HgCdS₂ (Cm, No. 8) by PET-OMat-S (machine-learned potential) => ΔH_mix relative to CdS (P63mc) and HgS (P63mc) 2.491 meV atom⁻¹